InBPSb [Pmm2] by DFT (PBEsol) -> calculated density 5.477 g cm⁻³, average nearest-neighbor distance ⟨dNN⟩ 2.198 Å, cell parameter a 3.241 Å, unit-cell parameter b 3.981 Å, c 6.541 Å, average distance from the B site to its 4 nearest neighbors 2.147 Å
Cu-Zr compound CuZr [Pm-3m] by DFT (PBEsol) -> calculated density 7.662 g cm⁻³, average nearest-neighbor distance ⟨dNN⟩ 2.793 Å, cell parameter a 3.225 Å, minimum distance from Cu to any other atom 2.793 Å; vs experiment: a = 3.262 Å (CsCl type); CuZr (amorphous): density = 7.3 g/cm³
gamma-Mg2GeO4 by DFT (r2SCAN) -> calculated density 4.395 g cm⁻³, average nearest-neighbor distance ⟨dNN⟩ 1.864 Å, cell parameter a 8.242 Å, average distance from the Mg site to its 6 nearest neighbors 2.060 Å; vs experiment: density = 4.38 g/cm³ (spinel), a = 8.255 Å (spinel, high-pressure phase)
Cd-Ag compound Cd3Ag5 [Pm] by DFT (PBEsol) -> calculated density 10.23 g cm⁻³, average nearest-neighbor distance ⟨dNN⟩ 2.864 Å, cell parameter a 6.855 Å, unit-cell parameter b 2.985 Å, c 6.961 Å, conventional unit cell angle β 92.14 deg